Simulation summary

a Si vacancy near the interface of SiO2 on Si(001) (model 3), 4.8 Å into the Si from interface 2, at a site bonded to 4 Si by DFT-HSE06 (remark: one site in one model; one charge is only metastable; a nearby site is lower; a lower state of another sort isn't counted; not converged with the cell's size; this method missed its lab check) → ε(+2/+1) − E$_{VBM}$, Si -0.20 eV, E$_C$ − E$_t$ (+2/+1, Si) 1.33 eV, Fermi level above the amorphous SiO$_2$ VBM at which charge states +2 and +1 have equal formation energy 3.95 eV, thermodynamic transition level (+2/+1), energy below the conduction band minimum of amorphous SiO$_2$ 3.52 eV